First-principles data

Within DD-PBE0 on HSE06 geometries, a complex of a nitrogen-on-oxygen substitution and a nitrogen-on-oxygen substitution in cubic yttrium sesquioxide (spin-1/2 center with charge +1 and roughly C2 symmetry) is found to have a net spin on all the N atoms of 0.89 electrons, a net spin on all the O atoms of 0.02 electrons and a net spin on all the Y atoms of 0.08 electrons. Within PW6B95-D3(BJ)//ωB97X-D3(BJ), the gas-phase abstraction Ru(EtCp)2 + F → Ru(cyclo[C(CHCH3)CHCHCHCH])(EtCp) + HF (remark: the same calculation in ωB97M-V missed its lab check on activation energies) is found to have an activation enthalpy at 298 K (from separated reactants, doublet path) of -135.6 kJ/mol. A complex of a sulfur-on-nitrogen substitution and a boron-on-aluminum substitution in aluminium nitride (AlN) (charge -1, atom: B with 3 N at 1.68 to 1.69 Å and 2 Al at 2.19 to 2.20 Å, part of the defect) was studied in DFT-r2SCAN, where its Bader charge of B (ground state) equals 0.76 e. An O atom (bonded to 3 Hf at 2.03 to 2.11 Å; 2.5 Å from the defect's centre; 3.4 Å into the amorphous HfO2 from the interface) at interstitial O (charge -2; 2.8 Å into the amorphous HfO2 from the interface) in a stack of amorphous HfO2 on amorphous SiO2 was studied in r2SCAN ΔSCF on HSE06 geometries (remark: atoms' shifts narrowly missed their lab check; one small model of the interface; includes a wider rearrangement of the stack; atoms move off their sites), where its core-level O 1s binding-energy shift (relative to the same atom without the defect) equals -0.14 eV.